First-principles data

amorphous In-Ga-Zn oxide (In:Ga:Zn = 3:1:2), In atom (bonded to 5 O; to 6 O without the defect; 2.53 Å from the defect) at an O vacancy holding one H (charge +1; as H on metal; the missing O was bonded to 3 In and 1 Zn; nearest metals Zn at 2.0 Å, In at 2.2 Å, In at 2.5 Å, In at 2.5 Å and In at 3.6 Å) by DFT-r2SCAN (remark: such values missed their lab check, which had only other elements; a learned potential made the glass) => C_Q (e²qQ/h) of ¹¹⁵In -229 MHz, quadrupolar asymmetry parameter η_Q 0.59